[strained cells' levels (r2SCAN, without spin-orbit coupling)] zinc blende ZnS, temperature: 300, bands: hse06, carriers: holes, doping: 19: holes' deformation potential = 1.9 eV
[r2SCAN meta-GGA] NaAlS2 (I4/mcm): volume = 20.0 Å³/atom
[r2SCAN meta-GGA] Li2ZrTeO6 (R-3): energy of formation = -2.30 eV/atom
[r2SCAN meta-GGA] LuHSe (P63/mmc): density = 9.00 g/cm³, energy above competing phases = 38 meV/atom, cohesive energy = 4.57 eV/atom
[r2SCAN+rVV10] Li2BC (R3m): calculated band gap = 0.00 eV
[r2SCAN+rVV10] NbO2(CNO) (P1): density = 3.15 g/cm³, cohesive energy = 5.81 eV/atom
[r2SCAN+rVV10, averaged at 300 K] Bi2O2S (Pnnm): mean hole mass = 1.03 mₑ
[r2SCAN meta-GGA] BaYbNi2P2 (P-3m1): energy of formation = -1.02 eV/atom
[r2SCAN+rVV10] Ba2InO3F (P4/nmm): volume = 17.1 Å³/atom
[r2SCAN meta-GGA] Fe5Co4Si3 (P3m1): shear modulus = 122.9 GPa, Young's modulus = 316 GPa
[r2SCAN+rVV10] vacancy-ordered double perovskite dicesium tin hexaiodide: net moment = 0.00 μB/atom
[a fit to the RPA's screening (on r2SCAN's bands)] Sn3TeSe5 (P31m): inverse range of the screening = 1.20 Å⁻¹
[optB86b-vdW] CaPbI4 (Pmma): density = 4.99 g/cm³, energy above competing phases = 43 meV/atom
[HSE06 hybrid DFT] Na3(SeO3)F (R3m): calculated least direct gap = 5.55 eV
[r2SCAN meta-GGA] AgBe2AlS4 (R3m): volume = 16.4 Å³/atom
[r2SCAN meta-GGA] HfAl2 (Fd-3m): energy of formation = -0.51 eV/atom
[r2SCAN meta-GGA] Ruddlesden-Popper SrLa2Al2O7 (I4/mmm): energy of formation = -3.51 eV/atom
[r2SCAN meta-GGA] LuMgInGa (Pmmm): phonon-limited resistivity at 300 K = 10.2 μΩ cm
[r2SCAN meta-GGA] SrAcCu2Sb2 (P-3m1): energy of formation = -0.85 eV/atom
[GGA-PBEsol] Cu3Ge4As7 (C2): mean linear thermal expansion at 300 K in the full quasi-harmonic approximation by PBEsol = 6.2 10⁻⁶/K, share of the other modes' expansion at 300 K that stiffening modes cancel, by PBEsol = 30 %
[a learned potential, which relaxed it where DFT didn't] ZrRh6Be4 (P-6m2): volume, as a learned potential alone relaxes it = 12.31 Å³ per atom, formation energy, as a learned potential alone relaxes it = -0.450 eV per atom, energy above rivals, as a learned potential alone relaxes it = 228 meV per atom
[r2SCAN meta-GGA] BaAuSb (P63/mmc): net moment = 0.00 μB/atom
[a learned potential, quasi-harmonic to first order, on a structure that the potential relaxed and DFT didn't] LuCd2 (P6/mmm): mean linear thermal expansion at 300 K by a learned potential = 16.8 10⁻⁶/K, mean Grüneisen parameter at 300 K by a learned potential = 1.88, thermal pressure coefficient at 300 K by a learned potential = 3.35 MPa/K, thermal expansion along a at 300 K by a learned potential = 9.0 10⁻⁶/K, thermal expansion along b at 300 K by a learned potential = 9.0 10⁻⁶/K, thermal expansion along c at 300 K by a learned potential = 32.4 10⁻⁶/K
[r2SCAN meta-GGA] BaMn2BiSb (Cmcm): energy of formation = -0.65 eV/atom